{"compound": "orthorhombic La₂SiAs", "space_group": "#63", "method": "r²SCAN+rVV10", "Si–Si nearest-neighbor distance [angstrom]": 2.58, "nearest-neighbour bond length d(La–As) [angstrom]": 2.96}